First-principles data

According to HSE06+D3, PtSbP (P213) has a formation energy per atom of -0.69 eV per atom.

According to r²SCAN, from the optical spectrum, HfBe$_2$ (P6/mmm) has a Drude plasma frequency of 5.55 eV.

At the PBEsol level, CsRbSe (P4/nmm) shows a mean atomic volume of 40.9 Å³ per atom.

According to r2SCAN, Sr2ScTaO6 (C2/m) (remark: without LO-TO splitting) has a highest Γ-point phonon frequency of 838 cm^-1.

According to r2SCAN, Ti$_3$Mo$_2$ (I4/mmm) has a formation energy per atom of -0.02 eV per atom.

At the anisotropic Eliashberg theory in PBEsol level, PbInTe$_2$ (R$\bar{3}$m) shows a superconducting critical temperature T$_c$ (anisotropic Migdal–Eliashberg) of 3.3 K.

According to r²SCAN+rVV10, α-BiI (C2/m) has an electron effective mass m* of 0.23 m0.

According to r²SCAN+rVV10, Ba$_3$Sn$_6$As$_4$S$_{15}$ (R3m) has a formation energy per atom of -0.81 eV per atom.

According to r²SCAN+rVV10, Sr$_2$Pr$_5$Pt$_7$ (Cmcm) has a mean atomic volume of 24.7 Å³ per atom.

According to optB86b-vdW, SnNbS2 (P63/mmc) has a net magnetization of 0.00 Bohr magnetons per atom.

At the r²SCAN+rVV10 level, Na(NH$_3$)I (P2$_1$/m) shows a formation energy per atom of -0.73 eV per atom.

According to HSE06, Cs$_3$P$_{11}$ (R32) has a calculated band-gap energy of 2.63 eV.